DFT results

According to r²SCAN, GaN (wurtzite), Sc content 45.8% of cation sites (zero stress, single Ga26Sc22N48 SQS, homogeneous polarization switching via the nonpolar h-BN-like phase) (remark: not checked against measurements) has an energy barrier for polarization reversal of 119.9 meV per formula unit and an energy difference between the reversed and initial states at fixed dopant positions of -1.5 meV per formula unit.

According to ωB97X-D3(BJ), the product complex of the gas-phase ligand exchange Ir(acac)(CO)2 + SiH3N(CH3)2 → Ir(N(CH3)2)(CO)2 + SiH3OC(CH3)(CHC(CH3)(O)) (singlet; acac: acetylacetonate) has an entropy with respect to the infinitely separated reactants (298 K, 1 bar) of -173.4 J/(mol K) and a net Hirshfeld charge on the first reactant moiety of 0.11 e.